The reaction [CHO2]* + Ru(EtCp)2 → EtCp* + [CHO2]Ru(EtCp) (Ru(EtCp)2 = bis(ethylcyclopentadienyl)ruthenium) at a full inhibitor layer of HCOOH (bound by HCOOH + OH* → CHO2* + H2O; 1.4 per nm²), less one molecule per cell, on SiOCH, modeled as methylated amorphous SiO2 with 2.8 Si-CH3 and 1.4 OH per nm² (A = 1.45 nm² per cell) was studied in r2SCAN+rVV10 (remark: not checked against measurements; from a constrained structure, not a true saddle; one patch of a glass that a learned potential made; the slab may have a lower form), where its energy of the transition state with respect to the separated reactants equals 2.89 eV and its activation energy from the adsorbed state equals 3.55 eV.